DFT results

| Crystal | Functional | Remark | Electron barrier [eV] | Hole barrier [eV] |
|---|---|---|---|---|
| divanadium hydride on 3C-SiC (110) | r²SCAN with HSE06 band edges | this method failed its lab check | 0.35 | 1.87 |
| monoclinic tantalum diantimonide (20-1) deposited on orthorhombic gadolinium aluminate (001) | r²SCAN+rVV10 with HSE06 band edges | this method failed a lab check: a barrier's change between two metals on one substrate; 4f levels left out | 3.35 | 3.49 |